| compound | space group | functional | remark | mixing energy relative to PtNiCu2Al4 and PtCoCu2Al4 in the Pmm2 structure [meV per atom] |
|---|---|---|---|---|
| orthorhombic Al8Cu4NiCoPt2 | Fmm2 | r2SCAN+rVV10 | doubtful: it includes the strain energy of another functional's geometry | 1.922 |